amorphous InGaZnO4, O atom (bonded to 1 In and 3 Zn; 2.80 Å from the defect) at interstitial H (charge +1; as a hydroxyl; nearest metals Ga at 2.5 Å, Zn at 2.5 Å, Zn at 2.5 Å, Zn at 2.6 Å and Ga at 3.0 Å)
functional: r²SCAN
remark: not checked against measurements; a learned potential made the glass; without the cell's charged background, about 0.2 eV higher per unit of positive charge; with the core hole its sign may differ
initial-state O 1s binding-energy shift (relative to its element's mean in the defect-free film): 0.32 eV
initial-state O 1s binding-energy shift (relative to the same atom without the defect): 0.21 eV

a-InGaZnO (In:Ga:Zn = 5:1:3), O atom (bonded to 2 In and 2 Zn; 3.02 Å from the defect) at interstitial H (charge -1; as a hydroxyl; nearest metals Zn at 2.4 Å, In at 2.5 Å, In at 2.6 Å, In at 2.9 Å and In at 3.1 Å)
functional: r²SCAN
remark: not checked against measurements; a learned potential made the glass; it may ionize in a larger cell; metals trap two of the electrons, and in HSE06 such forms are almost never as stable as charge +1; includes a lasting rearrangement of the glass; without the cell's charged background, about 0.2 eV higher per unit of positive charge; with the core hole its sign may differ
initial-state O 1s binding-energy shift (relative to its element's mean in the defect-free film): -0.23 eV
initial-state O 1s binding-energy shift (relative to the same atom without the defect): -0.06 eV

amorphous In-Ga-Zn oxide (In:Ga:Zn = 4:1:1), O atom (bonded to 3 In and 1 Ga; 2.57 Å from the defect) at interstitial H (charge +1; as a hydroxyl; nearest metals Zn at 2.3 Å, In at 2.6 Å, Ga at 2.7 Å, In at 2.7 Å and In at 2.9 Å)
functional: r²SCAN
remark: not checked against measurements; a learned potential made the glass; includes a lasting rearrangement of the glass; without the cell's charged background, about 0.2 eV higher per unit of positive charge; with the core hole its sign may differ
initial-state O 1s binding-energy shift (relative to its element's mean in the defect-free film): 0.73 eV
initial-state O 1s binding-energy shift (relative to the same atom without the defect): 0.70 eV

a-InGaZnO (In:Ga:Zn = 4:2:3), O atom (bonded to 2 In and 2 Zn; 3.59 Å from the defect) at an O vacancy (charge +2; the missing O was bonded to 1 Ga and 2 Zn; nearest metals Zn at 2.0 Å, Ga at 2.1 Å, Zn at 2.3 Å, In at 3.5 Å and Ga at 3.6 Å)
functional: r²SCAN
remark: not checked against measurements; a learned potential made the glass; without the cell's charged background, about 0.2 eV higher per unit of positive charge; with the core hole its sign may differ
initial-state O 1s binding-energy shift (relative to its element's mean in the defect-free film): 0.69 eV
initial-state O 1s binding-energy shift (relative to the same atom without the defect): 0.52 eV

a-InGaZnO (In:Ga:Zn = 10:1:1), O atom (bonded to 4 In; 2.99 Å from the defect) at interstitial H (charge -1; as H on metal; nearest metals In at 1.8 Å, In at 2.1 Å, In at 2.8 Å, In at 2.8 Å and In at 2.8 Å)
functional: r²SCAN
remark: not checked against measurements; a learned potential made the glass; usually not the lowest form at this charge; without the cell's charged background, about 0.2 eV higher per unit of positive charge; with the core hole its sign may differ
initial-state O 1s binding-energy shift (relative to its element's mean in the defect-free film): 0.08 eV
initial-state O 1s binding-energy shift (relative to the same atom without the defect): -0.19 eV

amorphous Ga2O3, O atom (bonded to 3 Ga; 3.81 Å from the defect) at interstitial H (charge +1; as a hydroxyl; nearest metals Ga at 2.4 Å, Ga at 2.5 Å, Ga at 2.7 Å, Ga at 3.1 Å and Ga at 3.3 Å)
functional: r²SCAN
remark: not checked against measurements; a learned potential made the glass; includes a lasting rearrangement of the glass; without the cell's charged background, about 0.2 eV higher per unit of positive charge; with the core hole its sign may differ
initial-state O 1s binding-energy shift (relative to its element's mean in the defect-free film): -0.02 eV
initial-state O 1s binding-energy shift (relative to the same atom without the defect): -0.05 eV

amorphous indium-gallium oxide (1:1 In:Ga), O atom (bonded to 1 In and 2 Ga; 2.75 Å from the defect) at an O vacancy holding one H (charge +1; as H on metal; the missing O was bonded to 3 In and 1 Ga; nearest metals Ga at 1.8 Å, In at 2.3 Å, In at 2.4 Å, Ga at 3.2 Å and In at 3.3 Å)
functional: r²SCAN
remark: not checked against measurements; a learned potential made the glass; without the cell's charged background, about 0.2 eV higher per unit of positive charge; with the core hole its sign may differ
initial-state O 1s binding-energy shift (relative to its element's mean in the defect-free film): -0.25 eV
initial-state O 1s binding-energy shift (relative to the same atom without the defect): -0.23 eV

a-InGaZnO (In:Ga:Zn = 2:3:1), O atom (bonded to 4 In; 2.94 Å from the defect) at an O vacancy (charge 0; the missing O was bonded to 2 In, 1 Ga and 1 Zn; nearest metals Ga at 1.6 Å, In at 1.7 Å, Zn at 2.1 Å, In at 2.5 Å and In at 3.5 Å)
functional: r²SCAN
remark: not checked against measurements; a learned potential made the glass; with the core hole its sign may differ
initial-state O 1s binding-energy shift (relative to its element's mean in the defect-free film): -0.36 eV
initial-state O 1s binding-energy shift (relative to the same atom without the defect): 0.06 eV

amorphous indium-gallium oxide (3:1 In:Ga), O atom (bonded to 2 In and 1 Ga; 3.29 Å from the defect) at an O vacancy (charge 0; the missing O was bonded to 1 In and 2 Ga; nearest metals Ga at 2.0 Å, In at 2.0 Å, Ga at 2.7 Å, Ga at 3.2 Å and In at 3.5 Å)
functional: r²SCAN
remark: not checked against measurements; a learned potential made the glass; with the core hole its sign may differ
initial-state O 1s binding-energy shift (relative to its element's mean in the defect-free film): -0.27 eV
initial-state O 1s binding-energy shift (relative to the same atom without the defect): 0.03 eV

amorphous indium-gallium oxide (1:5 In:Ga), O atom (bonded to 3 Ga; 3.36 Å from the defect) at interstitial H (charge +1; as a hydroxyl; nearest metals Ga at 2.3 Å, Ga at 2.6 Å, Ga at 2.6 Å, Ga at 2.7 Å and Ga at 2.9 Å)
functional: r²SCAN
remark: not checked against measurements; a learned potential made the glass; without the cell's charged background, about 0.2 eV higher per unit of positive charge; with the core hole its sign may differ
initial-state O 1s binding-energy shift (relative to its element's mean in the defect-free film): 0.30 eV
initial-state O 1s binding-energy shift (relative to the same atom without the defect): -0.03 eV